DFT results

Calculations on the etch step *RuCl + *Cl → RuCl2(g) (the Ru is an adatom, and takes Cl from the terrace) on Ru(0001) with 1.0×10¹⁴ Cl/cm² on its terrace (cell area 1.01 nm²) with RPBE//r²SCAN+rVV10 (remark: not checked against measurements; a higher saddle may lie on the way) yield a barrier height of 0.79 eV and a reverse barrier from the adsorbed products of 0.44 eV.

Calculations on HfO<sub>2</sub> (amorphous, initially bare) after 2-for-1 substitution of F for O at 2.5 O sites per square nanometer (cell area 1.20 nm²) with r²SCAN+rVV10 (remark: a rebuilt layer, which a real surface needn't reach; one patch of a glass that a learned potential made) yield a vacuum-referenced VBM of the slab's upper half of -7.18 eV and a local LUMO energy in the slab's upper half (vacuum level as zero) of -2.83 eV.

With rev-vdW-DF2, we obtain for COOH(a) → CO(a) + OH(a) on the iridium (111) surface a length of the breaking C-O bond in the transition state of 1.67 Å, a transition-state imaginary-mode wavenumber with immobile slab atoms, sign dropped of 233 cm⁻¹, a q<sub>ads</sub>(TS), net Bader charge of -0.33 e and a zero-point vibrational energy correction to the forward reaction barrier of -0.07 eV.

Calculations on the reaction Si-C + H2O → Si-OH + H-C of one molecule with one Si-C bond in Si<sub>32</sub>C<sub>16</sub>O<sub>48</sub>H<sub>32</sub> supercell representing OSG (SiCOH) with one CH<sub>2</sub> bridge per three oxygen bridges (representative scissile bond of 1.87 Å, attacked Si center bearing 2 O and 2 C, departing C bearing 2 H and 2 Si, angled 108°, 108° and 120° from that bond) with PBE0-D3(BJ) on r²SCAN+rVV10 geometries (remark: not checked against measurements; the glass is a bond-switching model) yield a reactant complex energy with respect to the isolated molecule and the empty glass of -0.38 eV.

With HSE06 on r²SCAN geometries, we obtain for an O atom (bonded to 1 In and 2 Ga; to 3 Ga without the defect; 1.99 Å from the defect) at an O vacancy (charge +2; the missing O was bonded to 2 In and 1 Ga; nearest metals Ga at 2.1 Å, In at 2.4 Å, In at 2.7 Å, Ga at 3.0 Å and Ga at 3.4 Å) in indium gallium oxide (amorphous, 1 In per 2 Ga) (remark: such values missed their lab check; a learned potential made the glass) a ¹⁷O NMR quadrupolar coupling parameter C_Q of 6.70 MHz.

Calculations on the aqueous equilibrium [Ga(NH3)2(H2O)4]³⁺ + NH3 ⇌ [Ga(NH3)3(H2O)3]³⁺ + H2O with LC-ωPBE-D3(BJ)/SMD//B3LYP-D4 with no outer waters (remark: the same calculation in ωB97M-V/SMD missed its lab check; the method's mean absolute error on like measurements is 8.8 log units) yield a log10 of the stability constant at 25 °C of 7.1.

Calculations on a vacancy–vacancy defect pair (V<sub>In</sub>–V<sub>O</sub>) in monoclinic InGaZnO<sub>4</sub> [P2/m, #10] (In and O sites in an ordered cation arrangement, the In site with 6 O neighbours (mean distance 2.19 Å), the O site with 3 In + 1 Zn (mean distance 2.12 Å), net moment of 1 μB in charge state +2 and 2 μB in charge state +1, taking the metastable configuration of charge state +2) with DFT-HSE06 (remark: may be a broken-symmetry spin state; one charge is never the lowest (negative U); one charge would lose its carrier to a band) yield a configuration-coordinate difference ΔQ between the q = +2 and q = +1 equilibrium geometries of 2.60 amu^½ Å and a largest atom displacement on changing charge state, +2/+1 of 0.13 Å.

Calculations on the H interstitial (H<sub>i</sub>) in cubic W [Im-3m, #229] (lowest-energy site, H coordinated by 4 W) with DFT-r2SCAN yield a closest H-W contact of 1.84 Å and a distance from H to the nearest ideal W lattice site of 1.77 Å.

With r²SCAN+rVV10, we obtain for one Kr atom on free-standing monolayer h-BN with a triangular nine-atom hole (six B and three N) whose 9 rim atoms each carry one H (remark: r2SCAN+rVV10 missed its lab check on the few such cases measured) a saddle-point energy for passage through the sheet, referenced to the gas phase of 0.154 eV, a physisorption energy E<sub>phys</sub> (negative if exothermic) of -0.157 eV and an energy difference between the permeation transition state and the physisorbed state of 0.31 eV.

Calculations on a Zn atom (bonded to 4 O; 3.36 Å from the defect) at interstitial H (charge -1; as H on metal; nearest metals In at 1.8 Å, Zn at 1.9 Å, In at 2.3 Å, Ga at 2.5 Å and Zn at 3.4 Å) in amorphous indium gallium zinc oxide with an atomic ratio of In:Ga:Zn = 5:1:3 with DFT-r2SCAN (remark: not checked against measurements; a learned potential made the glass; usually not the lowest form at this charge; without the cell's charged background, about 0.2 eV higher per unit of positive charge; with the core hole its sign may differ) yield an initial-state ΔBE(Zn 1s) vs. the Zn mean in the defect-free film of -0.32 eV and an initial-state Zn 1s core-level binding energy shift relative to the same atom in the defect-free structure of -0.07 eV.

Calculations on the reaction O-[C4H12NSi]* + MoCl5 → O-MoCl4* + [C4H12NSi]Cl at a full inhibitor layer of bis(dimethylamino)dimethylsilane (bound by SiMe2(NMe2)2 + H* → SiC4H12N* + C2H7N; 0.7 per nm²) on methyl-functionalized amorphous SiO<sub>2</sub> (model of SiOCH) with 2.8 Si-CH<sub>3</sub>/nm² and 1.4 OH/nm² (surface cell area 1.45 nm², p = 10 Pa) with transition-state theory on HSE06-D3(BJ)//r²SCAN+rVV10 (remark: not checked against measurements; its electronic state is in doubt; one patch of a glass that a learned potential made; the adsorbed precursor is ionized, so this holds only at about one per cell; the slab may have a lower form; with estimated vibrations) yield a log10 of the site-normalised net rate (s⁻¹) at 250 °C, parallel reactions not considered of -20.8, a log10 of the site-normalised net rate (s⁻¹) at 400 °C, parallel reactions not considered of -16.4 and a log10 of the site-normalised net rate (s⁻¹) at 550 °C, parallel reactions not considered of -13.5.

With ωB97X-D3(BJ), we obtain for gaseous V(NMe2)3⁻ (quartet, anion of: tris(dimethylamido)vanadium) a ZPE of 6.546 eV.